Simulation summary

a-InGaZnO$_{4}$ (cooling rate 3 K/ps), Zn atom (with a share of the trapped electrons; neighbours O at 1.97, 2.04 and 2.16 Å; nearest metal Ga at 2.49 Å; 1.88 Å from the defect) at an O vacancy (charge 0; the missing O was bonded to 1 In, 1 Ga and 2 Zn; nearest metals Ga at 1.6 Å, Zn at 1.9 Å, Zn at 2.5 Å, In at 2.5 Å and Ga at 3.5 Å) by DFT-r2SCAN (remark: such values missed their lab check; a learned potential made the glass) => quadrupole coupling C_Q of ⁶⁷Zn -14.9 MHz, field-gradient asymmetry η 0.89